{"formula": "SmRu2SiP", "sg": "#123", "case": "ISPIN = 1", "xc": "DFT-PBE", "formation energy [eV/atom]": -1.0}
{"formula": "URhPtGaSi", "sg": "#67", "xc": "DFT (r2SCAN)", "formation energy [eV/atom]": -0.8}
{"formula": "Li3IrO4", "sg": "#12", "xc": "DFT (r2SCAN)", "formation energy [eV/atom]": -1.7}
{"formula": "ZnS (zinc monosulfide)", "sg": "#223", "xc": "r2SCANh", "formation energy [eV/atom]": -0.9, "experimental value": "ZnS (sphalerite, F-43m): formation enthalpy = -205.98 kJ/mol (298.15 K)"}
{"formula": "LiVCl3", "sg": "#148", "xc": "r2SCAN+U+rVV10", "formation energy [eV/atom]": -1.8}
{"formula": "Be5Ga2Te8", "sg": "#119", "xc": "DFT (r2SCAN)", "formation energy [eV/atom]": -0.4}
{"formula": "NiSbO4", "sg": "#13", "xc": "r2SCAN+U", "formation energy [eV/atom]": -1.3}
{"formula": "Lu2AlB6", "sg": "#51", "xc": "DFT-PBE", "formation energy [eV/atom]": -0.5}
{"formula": "Th3Fe4Si4", "sg": "#139", "case": "ISPIN = 1", "xc": "DFT (r2SCAN)", "formation energy [eV/atom]": -0.5}
{"formula": "NaMnN2", "sg": "#122", "xc": "DFT (r2SCAN)", "formation energy [eV/atom]": -0.3}
{"formula": "TaOs2B", "sg": "#12", "case": "ISPIN = 1", "xc": "DFT (r2SCAN)", "formation energy [eV/atom]": -0.4}
{"formula": "LiCuW4O12", "sg": "Immm", "xc": "DFT (r2SCAN)", "formation energy [eV/atom]": -2.1}